Simulation summary

Cl$_2$CuO$_2$Sn$_2$ in C2/m / r2SCAN+rVV10 / formation energy per atom -1.2 eV atom⁻¹